Calculated properties

| crystal | system | functional | remark | shortest bond length Zn-O [Å] | longest bond length Zn-O [Å] |
|---|---|---|---|---|---|
| hydroxylated wurtzite ZnO(0001), with 5.6 bridging OH per nm² | surface Zn atom (bonded to 4 O; 1.3 Å below the adsorbate-free surface's top heavy atom; one of 2 alike) beside the adsorbed product of the step O-ZnEt* + N2O → O-Zn(OEt)* + N2 (earlier: ZnEt2 binds at O-H and loses Et as C2H6), coverage 0.92 per nm² | r2SCAN+rVV10 | the slab has an unscreened polarization field; the product may have lower forms | 1.97 | 2.04 |